Computed values

Within optB88-vdW//rev-vdW-DF2, detachment of the CH₂CH₂CHCHCH₂CHCHCH ring from Ir(cyclo[CH₂CH₂CHCHCH₂CHCHCH])* on Ir(100), with both the ring and Ir remaining adsorbed (remark: the same calculation in rev-vdW-DF2 missed its lab check; DFT didn't follow the whole path) is found to have an intrinsic activation energy of the surface step, from the adsorbed reactant of 1.04 eV.
Within RPBE//rev-vdW-DF2, the reaction Rh(CH2CHCHCH2)(Cp)* → Rh(cyclo[CCHCHCHCH])(CH2CHCHCH2)* + H* on Rh(111) precovered with 5.7 NH per nm² (1.57 nm² cell) (remark: an adsorbate's ring lies on the surface, and has nearly left its metal; an adsorbed state may be short-lived; the reactant is unbound in this method, so this means little) is found to have an intrinsic activation energy of the surface step, from the adsorbed reactant of 0.58 eV.
the reaction Mo(C6H6)2* → Mo(C6H6)* + C6H6* on Mo(111) was studied in optB88-vdW//rev-vdW-DF2 (remark: the same calculation in rev-vdW-DF2 missed its lab check; the path may rise further; only an estimate, as no saddle converged), where its intrinsic activation energy of the surface step, from the adsorbed reactant equals 1.53 eV and its saddle-point energy with respect to the gaseous reactant equals 0.16 eV.
the reaction Al(CH₃CH(CH₂)CH₃)(EtCp)* → Al(EtCp)* + CH₃CH(CH₂)CH₃* on Al/Ru-terminated RuAl(110) was studied in rev-vdW-DF2 (remark: this method missed its lab check; an adsorbate's ring lies on the surface, and has nearly left its metal), where its intrinsic activation energy of the surface step, from the adsorbed reactant equals 0.57 eV.
Within RPBE//rev-vdW-DF2, the bond-breaking step that turns adsorbed HfHF into adsorbed HfF plus hydrogen adatom on Hf/N-terminated HfN(100) is found to have an intrinsic activation energy of the surface step, from the adsorbed reactant of 1.33 eV.
Within rev-vdW-DF2, the reaction TiCpCl2* → TiCl2* + (Cp)* on Si/Ti-terminated C54-TiSi2(131) (axes a < b < c) (remark: this method missed its lab check; the barrier may be too low, as DFT didn't follow the whole path; a much lower path may exist; DFT didn't follow the whole path) is found to have an intrinsic activation energy of the surface step, from the adsorbed reactant of 1.24 eV.
Within rev-vdW-DF2, the reaction Ni(acac)2* → Ni(CH3C(O)CC(CH3)O)(acac)* + H* on Al/Ni-terminated NiAl(110) precovered with 1.8 CH3CH(CH2)CH3 per nm² (1.64 nm² cell, acac: acetylacetonate) (remark: this method missed its lab check on clean surfaces' barriers) is found to have an intrinsic activation energy of the surface step, from the adsorbed reactant of 1.87 eV and a transition-state destabilization relative to the clean surface, both energies referenced to the gas (positive = less stable) of -0.10 eV.
cyclo[CH(SiH)CHCHCHCH]* → cyclo[CH(Si)CHCHCHCH]* + H* over Si-terminated HfSi(210) in the b < c < a axis setting was studied in RPBE//rev-vdW-DF2, where its intrinsic activation energy of the surface step, from the adsorbed reactant equals 0.65 eV.
the reaction Ni(CH2CHCH2)(Cp)* → Ni(cyclo[CCHCHCHCH])(CH2CHCH2)* + H* on Si-terminated NiSi2(111) precovered with 2.6 N(CH3)2 per nm² (1.15 nm² cell) was studied in r2SCAN+rVV10//rev-vdW-DF2 (remark: the same calculation in rev-vdW-DF2 missed its lab check on clean surfaces' barriers), where its intrinsic activation energy of the surface step, from the adsorbed reactant equals 1.21 eV, its saddle-point energy with respect to the gaseous reactant equals -0.24 eV and its transition-state destabilization relative to the clean surface, both energies referenced to the gas (positive = less stable) equals 0.60 eV.
Within r2SCAN+rVV10//rev-vdW-DF2, ZrCl₃* → ZrCl₂* + Cl* over the clean Al-terminated D023-ZrAl₃(110) surface (remark: the same calculation in rev-vdW-DF2 missed its lab check) is found to have an intrinsic activation energy of the surface step, from the adsorbed reactant of 0.43 eV.
the reaction Al(C2H5)2(Cp)* → Al(C2H5)(Cp)* + C2H5* on Al-terminated θ-CuAl2(001) was studied in optB88-vdW//rev-vdW-DF2 (remark: the same calculation in rev-vdW-DF2 missed its lab check; an adsorbate's ring lies on the surface, and has nearly left its metal), where its intrinsic activation energy of the surface step, from the adsorbed reactant equals 0.17 eV.
Ru(CH₂CHCH₂)₂(ads) → Ru(CH₂CHCH₂)(ads) + CH₂CHCH₂(ads) on Ru(0001) was studied in RPBE//rev-vdW-DF2 (remark: close to its periodic image, so may depend on the cell's size), where its intrinsic activation energy of the surface step, from the adsorbed reactant equals 0.38 eV.
Cl loss from adsorbed Si₂Cl₆ to give SiCl₂SiCl₃* and Cl* on the Ni/Si termination of NiSi(111) after preadsorption of 2.6 PF₃/nm² (1.16 nm² cell) was studied in rev-vdW-DF2 (remark: this method missed its lab check on clean surfaces' barriers; the saddle is mainly another motion than the bond's breaking), where its intrinsic activation energy of the surface step, from the adsorbed reactant equals 0.59 eV, its saddle-point energy with respect to the gaseous reactant equals 0.13 eV and its transition-state destabilization relative to the clean surface, both energies referenced to the gas (positive = less stable) equals 0.26 eV.
the reaction CH3CHCHC(CH3)O* → CH3CCHC(CH3)O* + H* on Co/Si-terminated CoSi2(110) was studied in r2SCAN+rVV10//rev-vdW-DF2 (remark: the same calculation in rev-vdW-DF2 missed its lab check), where its intrinsic activation energy of the surface step, from the adsorbed reactant equals 0.87 eV and its saddle-point energy with respect to the gaseous reactant equals -1.54 eV.
F atom transfer from adsorbed Al(C₂H₅)F₂ to the Al-terminated Ni₂Al₃(101̄1) surface, leaving Al(C₂H₅)F* was studied in optB88-vdW//rev-vdW-DF2 (remark: the same calculation in rev-vdW-DF2 missed its lab check), where its intrinsic activation energy of the surface step, from the adsorbed reactant equals 0.51 eV and its saddle-point energy with respect to the gaseous reactant equals -1.96 eV.